## shorted Al0.67Sc0.33N thin-film capacitor (wurtzite structure, (0001) orientation) with ZrB2(0001) electrodes terminated by zirconium, film thickness: 8 cation planes, alloy order: zigzag minority-cation chains, electrodes: AlB2-type ZrB2 strained to the film, interfaces: abrupt, single domain
r2SCAN+rVV10 results
remark: not checked against measurements; carriers spilled into the film in r2SCAN+rVV10, so barriers and fields reflect a pinned band edge, not the interface
Ez in the film (+z along the out-of-plane polarization): 8.8 MV/cm

## a shorted capacitor of wurtzite Al0.67Sc0.33N (0001) between Co-ended CoAl(001) electrodes, 8 cation planes thick, ordered alloy with zigzag chains of the rarer cation, CsCl-type CoAl strained to fit the film, abrupt single-domain model
r2SCAN+rVV10 results
remark: not checked against measurements; sensitive to spin
Ez in the film (+z along the out-of-plane polarization): -7.2 MV/cm

## t-KNbO3(001) (space group P4mm) between VN(001) electrodes in short circuit, 17 cation planes thick, ending in NbO2, rock-salt VN strained to fit the film, abrupt single-domain model
r2SCAN+rVV10 results
remark: not checked against measurements; sensitive to the k-mesh; carriers spilled into the film in r2SCAN+rVV10, so barriers and fields reflect a pinned band edge, not the interface
Ez in the film (+z along the out-of-plane polarization): -0.1 MV/cm

## short-circuited metal-insulator-metal stack (metal: Rh(111), insulator: wurtzite AlN(0001)), monodomain ferroelectric 8 cation layers thick, fcc Rh constrained to its in-plane lattice, abrupt interfaces
TASK on r2SCAN+rVV10 geometries results
remark: not checked against measurements
Ez in the film (+z along the out-of-plane polarization): -0.6 MV/cm

## polar o-phase (Pca21) Hf0.5Zr0.5O2(001) capacitor with LaO-terminated LaNiO3(001) top and bottom electrodes shorted together, 8 cation planes thick, ordered alloy, cubic perovskite LaNiO3 strained to fit the film, abrupt single-domain model, polarization counted from cubic fluorite
RPBE on r2SCAN+rVV10 geometries results
remark: not checked against measurements; the electrode is strained by up to 6.2%; an electrode reconstructed
Ez in the film (+z along the out-of-plane polarization): -1.7 MV/cm

## (0001)-oriented wurtzite Al0.75Y0.25N between short-circuited nitrogen-terminated NbN(111) electrodes, film thickness 8 cation planes, less abundant cation ordered in zigzag chains, rock-salt-structured NbN strained in-plane to match the film, atomically sharp interfaces, single-domain state
RPBE on r2SCAN+rVV10 geometries results
remark: not checked against measurements; the electrode is strained by up to 7.4%; an electrode reconstructed
Ez in the film (+z along the out-of-plane polarization): -1.6 MV/cm

## shorted capacitor of monoclinic (P21/c) ZrO2 (001) between Si-ended CoSi2(001) electrodes, 8 cation planes thick, clamped to the polar phase's lattice, twofold axis a along the polar phase's long axis, fluorite-type CoSi2 strained to fit the film, abrupt single-domain model
TASK on r2SCAN+rVV10 geometries results
remark: not checked against measurements
magnitude of the out-of-plane electric field in the film: 0.0 MV/cm

## shorted SrRuO3(001)/PbTiO3(001)/SrRuO3(001) MFM stack (tetragonal P4mm ferroelectric, RuO2 electrode termination), 17 cation layers, PbO-terminated, -2% biaxial strain, cubic perovskite SrRuO3 strained to match the film, abrupt interfaces, single domain
LDA on r2SCAN+rVV10 geometries results
remark: not checked against measurements; sensitive to spin; carriers spilled into the film in r2SCAN+rVV10, so barriers and fields reflect a pinned band edge, not the interface
Ez in the film (+z along the out-of-plane polarization): -4.3 MV/cm

## shorted LaNiO3(001)/PbZr0.5Ti0.5O3(001)/LaNiO3(001) MFM stack (tetragonal P4mm ferroelectric, NiO2 electrode termination), 17 cation planes thick, ending in PbO, ordered alloy, cubic perovskite LaNiO3 strained to fit the film, abrupt single-domain model
LDA on r2SCAN+rVV10 geometries results
remark: not checked against measurements; the electrode is strained by up to 5.1%; sensitive to spin; carriers spilled into the film in r2SCAN+rVV10, so barriers and fields reflect a pinned band edge, not the interface
Ez in the film (+z along the out-of-plane polarization): -3.1 MV/cm

## a shorted capacitor of tetragonal (P4mm) PbZr0.5Ti0.5O3 (001) between SrO-ended SrNbO3(001) electrodes, 17 cation planes thick, ending in (Zr,Ti)O2, ordered alloy, cubic perovskite SrNbO3 strained to fit the film, abrupt single-domain model
TASK on r2SCAN+rVV10 geometries results
remark: not checked against measurements; sensitive to the k-mesh; carriers spilled into the film in r2SCAN+rVV10, so barriers and fields reflect a pinned band edge, not the interface
Ez in the film (+z along the out-of-plane polarization): -3.0 MV/cm

## a shorted capacitor of wurtzite Al0.67Sc0.33N (0001) between Mo(110) electrodes, 10 cation planes thick, ordered alloy with zigzag chains of the rarer cation, bcc Mo strained to fit the film, abrupt single-domain model
TASK on r2SCAN+rVV10 geometries results
remark: not checked against measurements
Ez in the film (+z along the out-of-plane polarization): 2.0 MV/cm

## shorted SrRuO3(001)/BaTiO3(001)/SrRuO3(001) MFM stack (tetragonal P4mm ferroelectric, RuO2 electrode termination), 17 cation planes thick, ending in BaO, cubic perovskite SrRuO3 strained to fit the film, abrupt single-domain model, with Sr in place of all the outermost cations at its top interface, polarized away from the top interface
LDA on r2SCAN+rVV10 geometries results
remark: not checked against measurements; sensitive to spin; a band edge may be pinned at the Fermi level
Ez in the film (+z along the out-of-plane polarization): -2.3 MV/cm